Task: estimate the r2SCAN+rVV10 result for a substrate-free HfO2 film with a thickness of 5 cation layers, cut parallel to the (111) plane of the polar Pca21 crystal (c as the polar axis, uptake of 3 HCl per surface in a 45 Å² cell) (remark: not checked against measurements; includes the effect of the field from its faces' net charge).
Answer: half the slab's total excess 2D stress along the 7.11 Å lattice vector (tensile positive) -3.72 N/m, surface excess stress per side of the slab, at right angles to the 7.11 Å cell axis (negative if compressive) -2.13 N/m and absolute excess shear stress per surface along the 7.11 Å lattice vector 0.57 N/m